PBE0-D3(BJ)//ωB97X-D3(BJ) predicts that dissociative ionization of gaseous Ge(OH)4 by electron impact to give Ge(OH)3 + OH⁺ + 2 e⁻ (remark: not checked against measurements) has an E_th (thermochemical, 0 K) of 17.24 eV.